Crystal; Space group; System; Functional; Remark; Result; lab value
gamma′-gallium selenide; -; two-dimensional structure, thickness 1 layer; PBEsol+D3(BJ); -; ionization potential 5.70 eV; GaSe (phase not stated): ionisation energy 5.4 eV
(001)-oriented Y2InN surface; Cmcm; 12.0 Å thick; LDA; doubtful: it includes the strain energy of another functional's geometry; surface energy 1.27 J/m²; -
LaHI2; -; neutral La vacancy in a sheet, 64-atom cell; r2SCAN; -; electron affinity 5.48 eV; -
Pt5Al; C2/m; -; LDA; doubtful: it includes the strain energy of another functional's geometry; energy of formation -0.43 eV per atom; -
Ti3TaGa2C2; P3m1; -; PBEsol; -; bulk modulus 166 GPa; -
(110)-oriented MoCo2Al surface; P4/mmm; 9.5 Å thick; HISS; -; calculated band gap 0.00 eV; -
Sc3Ir2Zn; P4/mmm; (110) surface, 9.0 Å film; HSE06; doubtful: it includes the strain energy of another functional's geometry; surface energy 1.74 J/m²; -
1T-tantalum disulfide; -; Mo_Ta defect, site fraction 1/9; r2SCAN+D3(BJ); doubtful: a reported test of magnetic order or of stability may not show what is said of it; mean distance from the doped site to its 6 nearest neighbours 2.497 Å; -